{"formula": "MgHfNi4", "sg": "F-43m, #216", "case": "-1.2% biaxial strain parallel to (001)", "xc": "PBEsol", "mean atomic volume [Å^3/atom]": 13}